| Formula | Space group | Case | Theory | Remark | Result |
|---|---|---|---|---|---|
| TiN (titanium mononitride) | - | (001)-plane biaxial strain: -0.75% | PBE+D3(BJ)-ATM | - | mean density of states in a window of roughly ±0.2 eV centred on EF 0.406 states/eV per atom; Fermi-surface average of vF 7.245 10⁵ m/s; energy difference ΔE with respect to the unstrained lattice 2.227 meV atom⁻¹; half-trace of the in-plane stress tensor (compression negative) -5.381 GPa |
| RbCuTaN2 | P-4m2 | on the lattice of RbCuVN2 | vdW-DF-cx | - | mean density of states in a window of roughly ±0.2 eV centred on EF 0.493 states/eV per atom |
| MoAlN | P4/nmm | - | DFT (r2SCAN) | - | mean density of states in a window of roughly ±0.2 eV centred on EF 0.408 states/eV per atom |
| PbSi2 | C2/m | - | DFT-PBE | - | mean density of states in a window of roughly ±0.2 eV centred on EF 0.094 states/eV per atom |
| CsCl-type ruthenium monosilicide | Pm-3m | (001)-plane biaxial strain: +2% | RPBE | doubtful | mean density of states in a window of roughly ±0.2 eV centred on EF 0.145 states/eV per atom |
| AuCuGe2 | P-3m1 | (10-10)-plane biaxial strain: +2%, cell clamped out of plane | vdW-DF-cx | - | mean density of states in a window of roughly ±0.2 eV centred on EF 0.372 states/eV per atom; Fermi-surface average of vF 9.748 10⁵ m/s |
| IrAl3 | R-3m | -0.8% uniaxial deformation along [1-100] | vdW-DF-cx | - | mean density of states in a window of roughly ±0.2 eV centred on EF 0.398 states/eV per atom; energy difference ΔE with respect to the unstrained lattice 0.548 meV atom⁻¹; uniaxial normal stress (compression negative) -1.538 GPa |
| MoNbS2Se2 | P-6m2 | - | PBE+D3(BJ) | - | mean density of states in a window of roughly ±0.2 eV centred on EF 0.469 states/eV per atom |